Simulation summary

Calculations on Ge2NiPt (#11) with DFT-PBEsol yield a D(E) averaged from about 0.2 eV below to about 0.2 eV above EF of 0.367 states/eV per atom.